γ′-Ni3Al in Pm-3m, Au substituting for Al, 1 in 8
functional: GGA-PBEsol
substitution energy: 2.59 eV